Computed values

Calculations on an O atom (bonded to 1 In and 3 Zn; 3.22 Å from the defect) at interstitial H (charge -1; as H on metal; nearest metals Zn at 1.8 Å, In at 2.0 Å, Zn at 2.1 Å, Ga at 3.1 Å and Ga at 3.4 Å) in a-InGaZnO4 obtained at a quenching rate of 3 K ps⁻¹ with DFT (r2SCAN) (remark: not checked against measurements; a learned potential made the glass; usually not the lowest form at this charge; includes a lasting rearrangement of the glass; without the cell's charged background, about 0.2 eV higher per unit of positive charge; with the core hole its sign may differ) yield an O 1s binding energy shift in the initial-state approximation, relative to the O mean in the pristine film of 0.34 eV and a ΔEB(O 1s, initial state) with respect to the same site in the defect-free cell of -0.03 eV.